Calculated properties

## intermetallic Mg3Ag2Ga9 in C2/m, No. 12, (0 1 0) face, 9.6 Å thick film
r2SCAN results
γ_surf: 0.94 J m-2